Calculated properties

Within r2SCAN, AlCu₂SeS₂ [Cc, monoclinic] is found to have a Cu-3d N(EF) per eV per Cu atom of 0.68, an Al-3p N(EF) per eV per Al atom of 0.046, a Se-4p N(EF) per eV per Se atom of 0.81 and a S-3p N(EF) per eV per S atom of 0.43.
Within r²SCAN+rVV10, Sb16S3 [R-3m] is found to have a Sb-5s N(EF) per eV per Sb atom of 0.016, a Sb-5p N(EF) per eV per Sb atom of 0.097 and a S-3p N(EF) per eV per S atom of 0.046.
Cr₂TmSi₂ [I4/mmm, tetragonal] was studied in r2SCAN, where its Tm-5d N(EF) per eV per Tm atom equals 0.40, its Cr-3d N(EF) per eV per Cr atom equals 0.58 and its Si-3p N(EF) per eV per Si atom equals 0.19.
Within r2SCAN, In₂PtLa [Cmcm, orthorhombic] is found to have a La-5d N(EF) per eV per La atom of 0.72, a La-4f N(EF) per eV per La atom of 0.096, a Pt-5d N(EF) per eV per Pt atom of 0.25, an In-5s N(EF) per eV per In atom of 0.040 and an In-5p N(EF) per eV per In atom of 0.45.
Within r²SCAN+rVV10, SnAuGeTe₃ [P2₁/m, monoclinic] is found to have a Te-5p N(EF) per eV per Te atom of 0.43.
Within r2SCAN, La4CoGa12 [Im-3m] is found to have a La-5d N(EF) per eV per La atom of 0.38, a La-4f N(EF) per eV per La atom of 0.098, a Co-3d N(EF) per eV per Co atom of 1.37, a Ga-4s N(EF) per eV per Ga atom of 0.057 and a Ga-4p N(EF) per eV per Ga atom of 0.23.
Within r2SCAN, Ga₃ZnHf₄ [Pmm2, orthorhombic] is found to have a Hf-5d N(EF) per eV per Hf atom of 0.88, a Zn-3d N(EF) per eV per Zn atom of 0.030, a Ga-4s N(EF) per eV per Ga atom of 0.006 and a Ga-4p N(EF) per eV per Ga atom of 0.16.
Within r2SCAN, VRh6Ir2 [C2/m] is found to have a V-3d N(EF) per eV per V atom of 0.63, a Rh-4d N(EF) per eV per Rh atom of 0.95 and an Ir-5d N(EF) per eV per Ir atom of 0.80.
Within r2SCAN, Zn₈Co [I4/mmm, tetragonal] is found to have a Co-3d N(EF) per eV per Co atom of 0.66 and a Zn-3d N(EF) per eV per Zn atom of 0.005.
CuNi4InSe8 [F-43m] was studied in r2SCAN, where its Cu-3d N(EF) per eV per Cu atom equals 0.25, its Ni-3d N(EF) per eV per Ni atom equals 0.27, its In-5s N(EF) per eV per In atom equals 0.011, its In-5p N(EF) per eV per In atom equals 0.039 and its Se-4p N(EF) per eV per Se atom equals 0.43.
Within r2SCAN, TmWC2 [Pnma] is found to have a Tm-5d N(EF) per eV per Tm atom of 0.26, a W-5d N(EF) per eV per W atom of 0.48 and a C-2p N(EF) per eV per C atom of 0.16.
Within r2SCAN, Ni₃V₂B₂ [Cmmm, orthorhombic] is found to have a V-3d N(EF) per eV per V atom of 1.19, a Ni-3d N(EF) per eV per Ni atom of 0.84 and a B-2p N(EF) per eV per B atom of 0.084.